Simulation summary

Formula & Space group & Functional & Result \\
\hline
ScCo$_{2}$Si$_{2}$ & I4/mmm & r²SCAN & electric field gradient (EFG) V$_{zz}$ at scandium nuclei -0.98 ×10²¹ V/m²; Sc quadrupolar asymmetry parameter η$_{Q}$ 0.00; magnitude of the Sc quadrupole coupling constant 5.21 MHz; highest nuclear quadrupole resonance frequency of scandium 1.12 MHz; electric field gradient (EFG) V$_{zz}$ at cobalt nuclei -1.65 ×10²¹ V/m²; Co quadrupolar asymmetry parameter η$_{Q}$ 0.00 \\
NaBa$_{4}$Sb$_{3}$O$_{12}$ & Im$\bar{3}$m & r²SCAN & electric field gradient (EFG) V$_{zz}$ at sodium nuclei 0.00 ×10²¹ V/m²; electric field gradient (EFG) V$_{zz}$ at barium nuclei -0.80 ×10²¹ V/m²; Ba quadrupolar asymmetry parameter η$_{Q}$ 0.00; magnitude of the Ba quadrupole coupling constant 4.55 MHz; highest nuclear quadrupole resonance frequency of barium 2.28 MHz; electric field gradient (EFG) V$_{zz}$ at antimony nuclei -33.0 ×10²¹ V/m² \\
La6Bi3Te2Se & C2/m & r²SCAN+rVV10 & electric field gradient (EFG) V$_{zz}$ at tellurium nuclei -2.86 ×10²¹ V/m²; Te quadrupolar asymmetry parameter η$_{Q}$ 0.38; electric field gradient (EFG) V$_{zz}$ at selenium nuclei 1.75 ×10²¹ V/m²; Se quadrupolar asymmetry parameter η$_{Q}$ 0.93 \\
KMnMo$_{2}$O$_{8}$ & P$\bar{1}$ & r²SCAN+U & electric field gradient (EFG) V$_{zz}$ at potassium nuclei -2.27 ×10²¹ V/m²; K quadrupolar asymmetry parameter η$_{Q}$ 0.33; magnitude of the K quadrupole coupling constant 3.31 MHz; highest nuclear quadrupole resonance frequency of potassium 1.68 MHz; electric field gradient (EFG) V$_{zz}$ at manganese nuclei -2.62 ×10²¹ V/m²; Mn quadrupolar asymmetry parameter η$_{Q}$ 0.10 \\
Na2BeSiS4 & I-4 & r²SCAN & electric field gradient (EFG) V$_{zz}$ at sulfur nuclei 11.3 ×10²¹ V/m²; S quadrupolar asymmetry parameter η$_{Q}$ 0.25; magnitude of the S quadrupole coupling constant 19.0 MHz; highest nuclear quadrupole resonance frequency of sulfur 9.59 MHz \\
MgZn3(CO3)4 & R-3 & r²SCAN & electric field gradient (EFG) V$_{zz}$ at magnesium nuclei -0.50 ×10²¹ V/m²; Mg quadrupolar asymmetry parameter η$_{Q}$ 0.00; magnitude of the Mg quadrupole coupling constant 2.39 MHz; highest nuclear quadrupole resonance frequency of magnesium 0.717 MHz \\
MgAu$_{12}$Al$_{6}$ & R$\bar{3}$ & r²SCAN & electric field gradient (EFG) V$_{zz}$ at magnesium nuclei 2.13 ×10²¹ V/m²; Mg quadrupolar asymmetry parameter η$_{Q}$ 0.00; magnitude of the Mg quadrupole coupling constant 10.3 MHz; highest nuclear quadrupole resonance frequency of magnesium 3.08 MHz; electric field gradient (EFG) V$_{zz}$ at aluminum nuclei 2.42 ×10²¹ V/m²; Al quadrupolar asymmetry parameter η$_{Q}$ 0.99 \\
LiScSi$_{2}$O$_{6}$ pyroxene & C2/c & r²SCAN & electric field gradient (EFG) V$_{zz}$ at lithium nuclei -0.168 ×10²¹ V/m²; Li quadrupolar asymmetry parameter η$_{Q}$ 0.17; magnitude of the Li quadrupole coupling constant 0.162 MHz; highest nuclear quadrupole resonance frequency of lithium 0.081 MHz; electric field gradient (EFG) V$_{zz}$ at scandium nuclei -1.25 ×10²¹ V/m²; Sc quadrupolar asymmetry parameter η$_{Q}$ 0.73 \\
YSc$_{2}$CBi & P4/mmm & r²SCAN & electric field gradient (EFG) V$_{zz}$ at carbon nuclei 0.19 ×10²¹ V/m²; C quadrupolar asymmetry parameter η$_{Q}$ 0.00; electric field gradient (EFG) V$_{zz}$ at bismuth nuclei 22.3 ×10²¹ V/m²; Bi quadrupolar asymmetry parameter η$_{Q}$ 0.00; magnitude of the Bi quadrupole coupling constant 228 MHz; highest nuclear quadrupole resonance frequency of bismuth 38.0 MHz \\
Sc4SnN2S & P-6m2 & r²SCAN & electric field gradient (EFG) V$_{zz}$ at sulfur nuclei 3.41 ×10²¹ V/m²; S quadrupolar asymmetry parameter η$_{Q}$ 0.00; magnitude of the S quadrupole coupling constant 5.71 MHz; highest nuclear quadrupole resonance frequency of sulfur 2.86 MHz \\
LiTl$_{2}$ZnCl$_{5}$ & Cmc2$_{1}$ & r²SCAN+rVV10 & electric field gradient (EFG) V$_{zz}$ at lithium nuclei 0.059 ×10²¹ V/m²; Li quadrupolar asymmetry parameter η$_{Q}$ 0.45; magnitude of the Li quadrupole coupling constant 0.057 MHz; highest nuclear quadrupole resonance frequency of lithium 0.030 MHz; electric field gradient (EFG) V$_{zz}$ at zinc nuclei -2.32 ×10²¹ V/m²; Zn quadrupolar asymmetry parameter η$_{Q}$ 0.39 \\
TlMnH2Cl8 & C2/m & r²SCAN+U+rVV10 & electric field gradient (EFG) V$_{zz}$ at hydrogen nuclei 1.34 ×10²¹ V/m²; H quadrupolar asymmetry parameter η$_{Q}$ 0.11; magnitude of the H quadrupole coupling constant 0.093 MHz; highest nuclear quadrupole resonance frequency of hydrogen 0.072 MHz \\